Formula, Case, Theory, Remark, Result
"Si-O scission by HF with HCl (aqueous, SiO2 modeled as the cluster Si(OSiH3)3-OSiH3)", "3 further explicit waters, etchant at 1 mol/L, its parts already together, an alternative to the lowest path found, associative path", PBE0-D3(BJ)/SMD//B3LYP-D4, this method missed its lab check, Δ‡G at 25 °C (greatest increase from the reactants or any preceding local minimum) 85.7 kJ/mol
aqueous oxidation of the Si-H bond of Si(SiH3)2(OH)-H (a cluster model of silicon) by H2O2 with HF, "3 further explicit waters, etchant at 1 mol/L, its parts already together, multistep oxidation", r2SCAN-D4/SMD//B3LYP-D4, this method missed its lab check, "Δ‡G at 25 °C (greatest increase from the reactants or any preceding local minimum) 63.4 kJ/mol; log10 k (Eyring, per bond, k in s⁻¹, 25 °C, 1 M preassociated etchant) 1.7"
aqueous hydrolysis of Si(OH)3-OH at the Si–O linkage, "6 further explicit waters, in pure water, an alternative to the lowest path found, associative path", r2SCAN-D4/SMD//B3LYP-D4, this method missed its lab check, Δ‡G at 25 °C (greatest increase from the reactants or any preceding local minimum) 66.7 kJ/mol
"oxidative attack of aqueous H2O2, accompanied by the F⁻ ion, on the Si–Ge bond of the SiGe model cluster SiH3-GeH3", "3 further explicit waters, etchant at 1 mol/L, its parts already together, multistep oxidation", r2SCAN-D4/SMD//B3LYP-D4, this method missed its lab check; ωB97M-V's barriers for Ge and SiGe are far above those from measured etch rates, "Δ‡G at 25 °C (greatest increase from the reactants or any preceding local minimum) 64.9 kJ/mol; log10 k (Eyring, per bond, k in s⁻¹, 25 °C, 1 M preassociated etchant) 1.4"
the aqueous cleavage of the Si-O bond of Si(OH)2-O in the ring Si(OH)2O(SiH2O)2 (a cluster model of strained SiO2) by HF2⁻ with NH4⁺, "3 further explicit waters, etchant at 1 mol/L, its parts already together, associative path", ωB97M-V/SMD//B3LYP-D4, this method missed its lab check, "Δ‡G at 25 °C (greatest increase from the reactants or any preceding local minimum) 54.8 kJ/mol; log10 k (Eyring, per bond, k in s⁻¹, 25 °C, 1 M preassociated etchant) 3.2"
In–As bond oxidation in In(OH)2(H2O)-AsH2 (InAs cluster model) by aqueous H2O2, "6 further explicit waters, etchant at 1 mol/L, an alternative to the lowest path found, multistep oxidation", PBE0-D3(BJ)/SMD//B3LYP-D4, "this method missed its lab check; the metal has fewer neighbors than in many solids, so may react far more easily than its film; the metal may hold too few waters; ωB97M-V's barriers on metals are below measured ones", Δ‡G at 25 °C (greatest increase from the reactants or any preceding local minimum) 96.3 kJ/mol
"HF cleavage of the Si-O bond in Si(C6H5)(OH)2-OSiH3, a cluster model of a low-k film or silane monolayer, in aqueous solution", "3 further explicit waters, etchant at 1 mol/L, associative path", r2SCAN-D4/SMD//B3LYP-D4, this method missed its lab check, Δ‡G at 25 °C (greatest increase from the reactants or any preceding local minimum) 47.3 kJ/mol; base-10 logarithm of the per-bond Eyring rate in s⁻¹ at 25 °C and an etchant concentration of 1 mol L⁻¹ 4.5
Ga–N bond cleavage in GaF2(H2O)-NHGa(OH)2(H2O) (a cluster model of GaN) by F⁻ in aqueous solution, "3 further explicit waters, etchant at 1 mol/L, a path on which the metal first binds the new group", ωB97M-V/C-PCM//B3LYP-D4, "this method missed its lab check; the metal has fewer neighbors than in many solids, so may react far more easily than its film; the metal may hold too few waters; ωB97M-V's barriers on metals are below measured ones; forms with a further bridge, which can be much lower, were left out", Δ‡G at 25 °C (greatest increase from the reactants or any preceding local minimum) 59.3 kJ/mol; base-10 logarithm of the per-bond Eyring rate in s⁻¹ at 25 °C and an etchant concentration of 1 mol L⁻¹ 2.4